DFT results

compound  system  method  remark  bond length C-H [Å]  bond length C-C [Å]  height above the adsorbate-free surface's top heavy atom [Å]
bare Si(111) reconstructed 2×2 with adatoms and rest atoms  C atom (bonded to 3 H and C; one of 2 alike) of intact adsorbed acetylacetone (enol), θ = 0.65 nm⁻²  r²SCAN+rVV10  the real surface's full reconstruction is left out; at best metastable, as a reacted form is lower  1.09  1.53  1.7